First-principles data

Ti3SSe3Te2 (P3m1, trigonal) | r2SCAN-L | density of states N(E) averaged over approximately E_F ± 0.2 eV: 0.369 states/eV per atom
ordered YTe0.5S0.5 (R-3m, rhombohedral) | HSE | density of states N(E) averaged over approximately E_F ± 0.2 eV: 0.241 states/eV per atom | average Fermi velocity: 3.998 10⁵ m/s | modulus of rigidity (Hill average): 38.78 GPa | Young's modulus (Voigt–Reuss–Hill average): 99.92 GPa | total energy with respect to the P63/mmc structure: 39.34 meV/atom | Voigt-Reuss-Hill Poisson ratio ν_VRH: 0.288